Task: estimate the WC result for the Au-Cu compound AuCu (Amm2).
Answer: density of states within about 0.2 eV of the Fermi level 0.256 states/eV per atom and mean Fermi velocity 11.55 10⁵ m/s

Q: What does rSCAN give for B2 NiMn (Pm-3m) ([111] axis strained uniaxially by -4.5%)?
A: The density of states within about 0.2 eV of the Fermi level is 0.566 states/eV per atom, the mean Fermi velocity is 4.296 10⁵ m/s, the spin polarisation near the Fermi level is -45.55 % and the largest spin moment on one atom is 3.740 μB.